First-principles data

According to r2SCAN, Li2SeO4·H2O (space group P21) has a computed direct band gap deformation potential ∂E<sub>g</sub>,dir/∂ln V of -1.96 eV and a bulk modulus (K) of 26.3 GPa. According to r2SCAN, ZrNb<sub>2</sub>Ru<sub>3</sub> (space group Cmmm) has a worst-axis resistivity scaling figure of merit ρ<sub>0</sub> × λ of 15.6 ×10⁻¹⁶ Ω m² and a charge-current spin polarization P<sub>j</sub> of 2 %. At the r²SCAN+U level, K4Mn3F10 (space group I4/mmm) shows an electron effective mass of 0.55 m_e. At the r²SCAN+U level, V<sub>4</sub>O<sub>7</sub>F<sub>5</sub> (space group P1) shows a C24 of -9.1 GPa, a C25 of -2.2 GPa, a C26 of 2.2 GPa, a C34 of -5.8 GPa, a C35 of -1.6 GPa and a C36 of -1.4 GPa. At the r2SCAN level, Hf<sub>5</sub>Al<sub>11</sub> (space group P4mm) shows a g(E<sub>F</sub>) of 0.32 per eV per atom. According to r2SCAN, La<sub>3</sub>Mn<sub>2</sub>N<sub>5</sub> (space group Immm) has a g(E<sub>F</sub>) of 0.18 per eV per atom. According to r2SCAN, MnCo<sub>3</sub> (space group I4/mmm) has a width of the photon-energy range with hyperbolic dispersion of 0.00 eV and a ⟨ε<sub>2</sub>^inter⟩ (800–2500 nm) of 33. At the r²SCAN+rVV10 level, C<sub>15</sub>H<sub>13</sub>N<sub>3</sub>O<sub>4</sub> (space group P2<sub>1</sub>) shows a m<sub>e</sub>* (DOS) of 7.1 m_e, an electron effective density of states (Nc) at 300 K of 4.8e+20 cm⁻³, an energy offset of the second conduction band from the first of 0.00 eV, a hole effective mass of 13 m_e, a valence band DOS mass of 8.6 m_e and a valence-band effective DOS at 300 K of 6.4e+20 cm⁻³. At the r2SCAN level, ScHfPt<sub>4</sub>Ge<sub>2</sub> (space group Amm2) shows an average Bader volume of Sc of 10.4 Å^3, an average Bader volume of Hf of 13.0 Å^3, an average Bader volume of Pt of 20.7 Å^3 and an average Bader volume of Ge of 13.4 Å^3. At the r2SCAN level, Sr<sub>5</sub>Al<sub>9</sub> (space group R-3m) shows an imaginary part of the dielectric constant due to interband transitions at 0.5 eV of 36, an imaginary part of the dielectric constant due to interband transitions at 0.75 eV of 42, an imaginary part of the dielectric constant due to interband transitions at 1 eV of 39, an imaginary part of the dielectric constant due to interband transitions at 1.25 eV of 30, an imaginary part of the dielectric constant due to interband transitions at 1.5 eV of 21 and an imaginary part of the dielectric constant due to interband transitions at 2 eV of 21. According to r2SCAN, Ce<sub>3</sub>NiPt<sub>2</sub>In<sub>3</sub> (space group P-62m) has an average Bader volume of Ce of 20.7 Å^3, an average Bader volume of Ni of 17.7 Å^3, an average Bader volume of Pt of 27.2 Å^3 and an average Bader volume of In of 22.8 Å^3. At the r2SCAN level, MnGa2S4 (space group Pm) shows a Mn-site V<sub>zz</sub> of 3.38 ×10²¹ V/m², an EFG asymmetry (Mn) of 0.50, a magnitude of the Mn quadrupole coupling constant of 27.0 MHz and a position of the highest-frequency peak in the manganese NQR spectrum of 7.75 MHz.